Calculated properties

## trigonal ScTe2 (0001) [P-3m1]
r²SCAN+rVV10 results
surface energy per unit area: 0.20 J m-2

## cubic YGe64 [P-43m], F interstitial defect
r²SCAN results
binding energy for single-F insertion: 3.52 eV
volume occupied by a single inserted F atom: 6.2 Å3
change in total magnetization of the cell upon insertion of one F atom: 0.00 μ_B

## cubic HfRh3B (210) [Pm-3m]
r²SCAN+rVV10 results
surface energy per unit area: 2.73 J m-2

## rhombohedral ordered Sn0.75Ge0.25Te [R3m]
r²SCAN+rVV10, Reuss's bound at 300 K results
bulk modulus (Reuss bound) at 300 K calculated with r²SCAN: 32.7 GPa